DFT results

Q: What does GGA-PBEsol give for S substituting for P (3-fold site) in Mg3Cu2Zn2P4 in P-3m1 (1 in 12)?
A: The near-Fermi-level density of states (DOS, window half-width ≈ 0.4 eV) is 0.151 states/eV per atom.

Task: estimate the GGA-PBEsol result for Pd5NiC2 in C2.
Answer: near-Fermi-level density of states (DOS, window half-width ≈ 0.4 eV) 0.447 states/eV per atom and mixing enthalpy with respect to R-3c Ni3C and R-3c Pd3C 26.32 meV per atom

Q: What does GGA-PBEsol give for Bi substituting for Sb in BaLaPd2Sb2 in P-3m1 (1 in 8) (remark: doubtful)?
A: The near-Fermi-level density of states (DOS, window half-width ≈ 0.4 eV) is 0.518 states/eV per atom.

Task: estimate the GGA-PBEsol result for Pb substituting for V in VNbO4 in C2/c (1 in 4).
Answer: near-Fermi-level density of states (DOS, window half-width ≈ 0.4 eV) 0.340 states/eV per atom, spin polarization near the Fermi level 90.25 %, net spin magnetisation per cell 5 Bohr magnetons and largest atomic spin magnetic moment 1.355 Bohr magnetons

Q: What does HSE06+D3(BJ) give for a Bi-on-W substitution (BiW) (next to 1 S and 5 Se) in W3TaS3Se5 in P1 (1 of 6 replaced)?
A: The near-Fermi-level density of states (DOS, window half-width ≈ 0.4 eV) is 0.325 states/eV per atom.

Task: estimate the mBEEF result for Sn substituting for Ga (site 2 of 3) in MgLa2Zn3Ga4 in C222 (1 in 12).
Answer: near-Fermi-level density of states (DOS, window half-width ≈ 0.4 eV) 0.315 states/eV per atom

Q: What does HISS give for a neutral vacancy on the Ni sublattice (VNi) (site 3 of 3) in Ni5FeMn4 in C2/m (supercell size: 30 atoms)?
A: The near-Fermi-level density of states (DOS, window half-width ≈ 0.4 eV) is 0.108 states/eV per atom, the spin polarization near the Fermi level is 98.28 %, the net spin magnetisation per cell is 72 Bohr magnetons and the largest atomic spin magnetic moment is 4.141 Bohr magnetons.

Task: estimate the DFT-LDA result for a neutral Si vacancy in BaMg4Ge2Si in P4/mmm (32-atom cell).
Answer: near-Fermi-level density of states (DOS, window half-width ≈ 0.4 eV) 0.275 states/eV per atom

Task: estimate the r2SCAN meta-GGA result for a neutral vacancy on the Al sublattice (VAl) (site 3 of 4) in Al9CoMoNb in P312 (supercell size: 36 atoms).
Answer: near-Fermi-level density of states (DOS, window half-width ≈ 0.4 eV) 0.495 states/eV per atom, spin polarization near the Fermi level -5.48 %, net spin magnetisation per cell 6.037 Bohr magnetons and largest atomic spin magnetic moment 1.565 Bohr magnetons

Task: estimate the HSE06 hybrid DFT result for Ag substituting for Ti in NiAs-type TiSe in P63/mmc (1 in 18).
Answer: near-Fermi-level density of states (DOS, window half-width ≈ 0.4 eV) 0.464 states/eV per atom

Task: estimate the GGA-PBEsol result for a neutral vacancy on the Ag sublattice (VAg) (site 4 of 7) in ordered Ag7Sn0.5Ge0.5 in Amm2 (supercell size: 32 atoms).
Answer: near-Fermi-level density of states (DOS, window half-width ≈ 0.4 eV) 0.292 states/eV per atom

Task: estimate the r2SCAN meta-GGA result for an Ag-on-Au substitution (AgAu) (16-fold site) in Cu7Au6 in R-3m (1 of 24 replaced).
Answer: near-Fermi-level density of states (DOS, window half-width ≈ 0.4 eV) 0.294 states/eV per atom

Q: What does HSE06 hybrid DFT give for a neutral vacancy on the Au sublattice (VAu) (site 2 of 5) in Au9Mg2 in P-1 (supercell size: 33 atoms)?
A: The near-Fermi-level density of states (DOS, window half-width ≈ 0.4 eV) is 0.232 states/eV per atom.

Q: What does HSE06 hybrid DFT give for a Si-on-Ge substitution (SiGe) in Pt5Fe2Ge in Pbam (1 of 4 replaced)?
A: The near-Fermi-level density of states (DOS, window half-width ≈ 0.4 eV) is 0.214 states/eV per atom, the net spin magnetisation per cell is 0.000 Bohr magnetons and the largest atomic spin magnetic moment is 3.593 Bohr magnetons.

Task: estimate the HSE06 hybrid DFT result for Ti3AlC in Cmcm.
Answer: near-Fermi-level density of states (DOS, window half-width ≈ 0.4 eV) 0.468 states/eV per atom

Q: What does vdW-DF-cx give for ScIn in P4/mmm?
A: The near-Fermi-level density of states (DOS, window half-width ≈ 0.4 eV) is 0.875 states/eV per atom.

Q: What does GGA-PBEsol give for Ir2Ni8Zn in C2/m?
A: The near-Fermi-level density of states (DOS, window half-width ≈ 0.4 eV) is 1.524 states/eV per atom.

Task: estimate the r2SCAN meta-GGA result for Au substituting for Ni (6-fold site) in ZrNiAl in P-62m (11.1% Au).
Answer: near-Fermi-level density of states (DOS, window half-width ≈ 0.4 eV) 0.503 states/eV per atom

Q: What does r2SCAN meta-GGA give for a neutral vacancy on the Nb sublattice (VNb) (site 2 of 3) in Nb5C2 in P-1 (supercell size: 28 atoms)?
A: The near-Fermi-level density of states (DOS, window half-width ≈ 0.4 eV) is 0.620 states/eV per atom.

Q: What does HSE06 hybrid DFT give for a neutral Y vacancy (3-fold site) in Y3Si in Pnma (32-atom cell)?
A: The near-Fermi-level density of states (DOS, window half-width ≈ 0.4 eV) is 0.835 states/eV per atom.

Task: estimate the SOGGA result for LaCo2Ga5 in Immm.
Answer: near-Fermi-level density of states (DOS, window half-width ≈ 0.4 eV) 0.549 states/eV per atom

Task: estimate the N12 result for Pd2CdIn5 in Amm2 (remark: doubtful: it relaxed to a cell whose proportions differ from the given one's by over 8%).
Answer: near-Fermi-level density of states (DOS, window half-width ≈ 0.4 eV) 0.317 states/eV per atom and mixing enthalpy with respect to Cmcm PdIn3 and Cmcm PdCd3 -11.60 meV per atom

Q: What does r2SCAN meta-GGA give for a neutral vacancy on the Ra sublattice (VRa) in WScRa2O6 in Fm-3m (supercell size: 40 atoms)?
A: The near-Fermi-level density of states (DOS, window half-width ≈ 0.4 eV) is 0.215 states/eV per atom.

Task: estimate the r2SCAN+SOC result for neutral antisite Ge on the Sn sublattice (GeSn) (4-fold site) in ordered LaIr2Sn1.5Ge0.5 in P-4m2 (supercell size: 30 atoms).
Answer: near-Fermi-level density of states (DOS, window half-width ≈ 0.4 eV) 0.523 states/eV per atom